DFT results

compound  system  functional  remark  ²H quadrupole coupling constant C_Q [MHz]  asymmetry ηQ of the quadrupole coupling tensor
InGaZnO4 in a low-density amorphous state at 4.75 g/cm³  H atom (of a hydroxyl; nearest O at 0.989 and 1.81 Å; its O has Ga at 1.94 Å (which has 4 O), Zn at 2.19 Å (4 O), Zn at 2.21 Å (4 O)) at interstitial H (charge +1; as a hydroxyl; nearest metals Ga at 2.4 Å, Ga at 2.6 Å, Zn at 2.7 Å, Zn at 2.9 Å and In at 3.2 Å)  LAK on r²SCAN geometries  such values missed their lab check, which had only other elements; a learned potential made the glass  0.224  0.05